DFT results

We ran DFT-r2SCAN on CoNi2Cu (space group P4/mmm) and found that its ΔE_f is 0.0 eV/atom.